Simulation summary

Crystal  System  Theory  Remark  Result
gaseous ZnH(NiPr2)⁻  doublet, anion of: (diisopropylamido)hydridozinc  ωB97X-D3(BJ)  the ion is at best metastable  center–ligand internuclear distance R(Zn–H) 1.634 angstrom; d(Zn–N) 1.951 angstrom; θ(H–Zn–N) 122 deg
bare TiN(100) surface  tricarbonyl(2,3-dimethylbutadiene)ruthenium adsorbed on a full inhibitor layer of 3-hexyne (bound by hexyne → C6H9* + ½ H2; 2.8 per nm²), less one molecule per cell,, lateral cell area: 1.78 nm²  r2SCAN+rVV10  not checked against measurements; its electronic state is in doubt; the adsorbed precursor has a lower state, perhaps behind a barrier  molecular adsorption energy (negative if bound) -0.94 eV
gaseous IrCp(SMe2)⁺  cation of: (cyclopentadienyl)(dimethyl sulfide)iridium  ωB97M-V//ωB97X-D3(BJ)  -  ground state multiplicity M 2
transformation of HF plus Si(OH)₃(SiH₂OH) into SiH₃(OH) plus SiF(OH)₃ under aqueous conditions  1 mol dm⁻³ in pure water, undissociated forms, no explicit solvent  DLPNO-CCSD(T)/CBS//B3LYP-D4 plus ωB97M-V/SMD solvation  checked against only a few measurements; the continuum hydrates HF too weakly  ΔG of reaction (25 °C) -170.8 kJ/mol